First-principles data

| crystal | symmetry | functional | result |
|---|---|---|---|
| Ni9AlSb2 | P4/mmm, No. 123 | r²SCAN | magnitude of e²qQ/h at the Sb site 31.5 MHz; position of the highest-frequency peak in the antimony NQR spectrum 9.46 MHz |
| SrMgPt2Ga2 | P-3m1, No. 164 | r²SCAN | magnitude of e²qQ/h at the Mg site 4.53 MHz; position of the highest-frequency peak in the magnesium NQR spectrum 1.36 MHz; gallium electric field gradient (V_zz) 8.21 ×10²¹ V/m²; asymmetry parameter of the electric field gradient at Ga 0.00; magnitude of e²qQ/h at the Ga site 33.9 MHz; position of the highest-frequency peak in the gallium NQR spectrum 17.0 MHz |
| Mn3Al2Si3O12 | Ia-3d, No. 230 | r2SCAN+U | magnitude of e²qQ/h at the O site 3.56 MHz; position of the highest-frequency peak in the oxygen NQR spectrum 1.05 MHz |
| MoCrC | P21/c, No. 14 | r²SCAN | magnitude of e²qQ/h at the Cr site 9.76 MHz; position of the highest-frequency peak in the chromium NQR spectrum 5.41 MHz; carbon electric field gradient (V_zz) -0.50 ×10²¹ V/m²; asymmetry parameter of the electric field gradient at C 0.80 |
| Ba6Bi2AsN | P21/c, No. 14 | r2SCAN+rVV10 | magnitude of e²qQ/h at the As site 16.4 MHz; position of the highest-frequency peak in the arsenic NQR spectrum 8.53 MHz; nitrogen electric field gradient (V_zz) 0.46 ×10²¹ V/m²; asymmetry parameter of the electric field gradient at N 0.50; magnitude of e²qQ/h at the N site 0.228 MHz; position of the highest-frequency peak in the nitrogen NQR spectrum 0.199 MHz |
| Zr2CoAs | Amm2, No. 38 | r²SCAN | magnitude of e²qQ/h at the As site 22.6 MHz; position of the highest-frequency peak in the arsenic NQR spectrum 12.0 MHz |
| NbMnAu2 | P4/mmm, No. 123 | r²SCAN | magnitude of e²qQ/h at the Mn site 2.77 MHz; position of the highest-frequency peak in the manganese NQR spectrum 0.830 MHz |
| TiCuGaAl | Pmmm, No. 47 | r²SCAN | magnitude of e²qQ/h at the Cu site 17.3 MHz; position of the highest-frequency peak in the copper NQR spectrum 8.78 MHz; gallium electric field gradient (V_zz) 7.32 ×10²¹ V/m²; asymmetry parameter of the electric field gradient at Ga 0.03; magnitude of e²qQ/h at the Ga site 30.3 MHz; position of the highest-frequency peak in the gallium NQR spectrum 15.1 MHz |
| Ba2CrNpS6 | C2/m, No. 12 | r²SCAN | magnitude of e²qQ/h at the Cr site 4.10 MHz; position of the highest-frequency peak in the chromium NQR spectrum 2.06 MHz |
| Y2SnI2 | P-3m1, No. 164 | r2SCAN+rVV10 | magnitude of e²qQ/h at the I site 38.6 MHz; position of the highest-frequency peak in the iodine NQR spectrum 11.6 MHz |
| Co2NiZnC | P4/mmm | r²SCAN | magnitude of e²qQ/h at the Ni site 6.39 MHz; position of the highest-frequency peak in the nickel NQR spectrum 3.20 MHz; zinc electric field gradient (V_zz) -1.18 ×10²¹ V/m²; asymmetry parameter of the electric field gradient at Zn 0.00; magnitude of e²qQ/h at the Zn site 3.48 MHz; position of the highest-frequency peak in the zinc NQR spectrum 1.04 MHz |
| SrPtGeO6 | P-31c, No. 163 | r²SCAN | magnitude of e²qQ/h at the Ge site 11.1 MHz; position of the highest-frequency peak in the germanium NQR spectrum 1.85 MHz; oxygen electric field gradient (V_zz) 8.89 ×10²¹ V/m²; asymmetry parameter of the electric field gradient at O 0.34; magnitude of e²qQ/h at the O site 5.50 MHz; position of the highest-frequency peak in the oxygen NQR spectrum 1.62 MHz |
| EuCuGa3 | I4mm, No. 107 | r²SCAN | magnitude of e²qQ/h at the Cu site 2.68 MHz; position of the highest-frequency peak in the copper NQR spectrum 1.35 MHz |
| KNiAsO4 | R-3, No. 148 | r2SCAN+U | magnitude of e²qQ/h at the Ni site 0.271 MHz; position of the highest-frequency peak in the nickel NQR spectrum 0.136 MHz; arsenic electric field gradient (V_zz) -6.02 ×10²¹ V/m²; asymmetry parameter of the electric field gradient at As 0.00; magnitude of e²qQ/h at the As site 45.3 MHz; position of the highest-frequency peak in the arsenic NQR spectrum 22.6 MHz |
| Ba2Zn4In3Ge | P-4m2, No. 115 | r²SCAN | magnitude of e²qQ/h at the Ge site 45.5 MHz; position of the highest-frequency peak in the germanium NQR spectrum 7.59 MHz |
| Ba3GdTiS6 | R-3c | r2SCAN+rVV10 | magnitude of e²qQ/h at the Gd site 652 MHz; position of the highest-frequency peak in the gadolinium NQR spectrum 326 MHz; titanium electric field gradient (V_zz) -7.33 ×10²¹ V/m²; asymmetry parameter of the electric field gradient at Ti 0.00; magnitude of e²qQ/h at the Ti site 43.7 MHz; position of the highest-frequency peak in the titanium NQR spectrum 9.37 MHz |
| LaMg2Ni3 | P6/mmm, No. 191 | r²SCAN | magnitude of e²qQ/h at the Mg site 12.1 MHz; position of the highest-frequency peak in the magnesium NQR spectrum 3.63 MHz; nickel electric field gradient (V_zz) -9.14 ×10²¹ V/m²; asymmetry parameter of the electric field gradient at Ni 0.99; magnitude of e²qQ/h at the Ni site 35.8 MHz; position of the highest-frequency peak in the nickel NQR spectrum 20.6 MHz |
| CuGaCOCl4 | P-1, No. 2 | r2SCAN+rVV10 | magnitude of e²qQ/h at the O site 2.65 MHz; position of the highest-frequency peak in the oxygen NQR spectrum 0.794 MHz |
| Mg2IrZn2 | C2/c, No. 15 | r²SCAN | magnitude of e²qQ/h at the Zn site 19.3 MHz; position of the highest-frequency peak in the zinc NQR spectrum 5.30 MHz |
| NbNi9In2 | P4/mmm | r²SCAN | magnitude of e²qQ/h at the In site 8.54 MHz; position of the highest-frequency peak in the indium NQR spectrum 1.42 MHz |
| BaCa2(PO4)2 | R-3 | r²SCAN | magnitude of e²qQ/h at the Ca site 0.998 MHz; position of the highest-frequency peak in the calcium NQR spectrum 0.214 MHz; phosphorus electric field gradient (V_zz) -1.26 ×10²¹ V/m²; asymmetry parameter of the electric field gradient at P 0.00 |
| BiScIrO6 | P-31c, No. 163 | r²SCAN | magnitude of e²qQ/h at the Sc site 8.64 MHz; position of the highest-frequency peak in the scandium NQR spectrum 1.85 MHz; oxygen electric field gradient (V_zz) 8.38 ×10²¹ V/m²; asymmetry parameter of the electric field gradient at O 0.37; magnitude of e²qQ/h at the O site 5.19 MHz; position of the highest-frequency peak in the oxygen NQR spectrum 1.52 MHz |
| BaPd5As2 | Immm, No. 71 | r²SCAN | magnitude of e²qQ/h at the As site 94.6 MHz; position of the highest-frequency peak in the arsenic NQR spectrum 51.8 MHz |
| HfNi2Zn3 | P6/mmm, No. 191 | r²SCAN | magnitude of e²qQ/h at the Ni site 6.44 MHz; position of the highest-frequency peak in the nickel NQR spectrum 3.22 MHz; zinc electric field gradient (V_zz) 5.61 ×10²¹ V/m²; asymmetry parameter of the electric field gradient at Zn 0.76; magnitude of e²qQ/h at the Zn site 16.6 MHz; position of the highest-frequency peak in the zinc NQR spectrum 4.56 MHz |
| MnAuAl2 | P4/mmm | r²SCAN | magnitude of e²qQ/h at the Al site 4.07 MHz; position of the highest-frequency peak in the aluminum NQR spectrum 1.19 MHz |
| C17H15IO2S | P-1, No. 2 | r2SCAN+rVV10 | magnitude of e²qQ/h at the I site 1778 MHz; position of the highest-frequency peak in the iodine NQR spectrum 533 MHz |
| C6H8Cl2N4S2 | P21/c | r2SCAN+rVV10 | magnitude of e²qQ/h at the Cl site 4.36 MHz; position of the highest-frequency peak in the chlorine NQR spectrum 2.26 MHz |
| CoNb2O6 | P42/mnm | r2SCAN+U | magnitude of e²qQ/h at the Nb site 20.1 MHz; position of the highest-frequency peak in the niobium NQR spectrum 3.25 MHz |
| CaMgZn2O4 | I-42m | r²SCAN | magnitude of e²qQ/h at the Mg site 2.91 MHz; position of the highest-frequency peak in the magnesium NQR spectrum 0.872 MHz; zinc electric field gradient (V_zz) 4.75 ×10²¹ V/m²; asymmetry parameter of the electric field gradient at Zn 0.00; magnitude of e²qQ/h at the Zn site 14.0 MHz; position of the highest-frequency peak in the zinc NQR spectrum 4.20 MHz |
| SrCa2Zn3 | P4/mmm | r²SCAN | magnitude of e²qQ/h at the Ca site 0.587 MHz; position of the highest-frequency peak in the calcium NQR spectrum 0.126 MHz |
| LaZnGeBr | R-3m | r2SCAN+rVV10 | magnitude of e²qQ/h at the Zn site 2.65 MHz; position of the highest-frequency peak in the zinc NQR spectrum 0.796 MHz; germanium electric field gradient (V_zz) -0.096 ×10²¹ V/m²; asymmetry parameter of the electric field gradient at Ge 0.00; magnitude of e²qQ/h at the Ge site 0.454 MHz; position of the highest-frequency peak in the germanium NQR spectrum 0.076 MHz |
| ZrNiAs | P63/mmc, No. 194 | r²SCAN | magnitude of e²qQ/h at the Ni site 5.20 MHz; position of the highest-frequency peak in the nickel NQR spectrum 2.60 MHz; arsenic electric field gradient (V_zz) 2.54 ×10²¹ V/m²; asymmetry parameter of the electric field gradient at As 0.00; magnitude of e²qQ/h at the As site 19.1 MHz; position of the highest-frequency peak in the arsenic NQR spectrum 9.55 MHz |